Computed values

Calculations on a Zn atom (bonded to 4 O; 3.46 Å from the defect) at an O vacancy (charge +2; the missing O was bonded to 2 In and 2 Zn; nearest metals Zn at 2.2 Å, In at 2.4 Å, In at 2.4 Å, Ga at 3.0 Å and Zn at 3.5 Å) in InGaZnO4 in the amorphous state with HSE06 on r²SCAN geometries (remark: such values missed their lab check; a learned potential made the glass; includes a lasting rearrangement of the glass) yield a quadrupole coupling C_Q of ⁶⁷Zn of 33.6 MHz.